First-principles data

Calculations on a surface Ta atom (bonded to 10 Ta, and to C and O of the adsorbate; level with the adsorbate-free surface's top heavy atom; one of 4 alike) beside the adsorbed product of the step Ru(dmbd)(CO)3 → Ru(dmbd)(CO)2* + CO* (dmbd = 2,3-dimethylbutadiene) on clean Ta(110) surface (coverage 0.81 per nm²) with PBEsol ΔSCF on r²SCAN+rVV10 geometries (remark: its lab check passed, but had no case like this; the product may have lower forms) yield a binding energy of the Ta 4f7/2 photoemission line (zero at the Fermi level, calibrated using one measured line) of 22.19 eV and a Ta 4f7/2 binding energy shift relative to the substrate peak of 0.62 eV.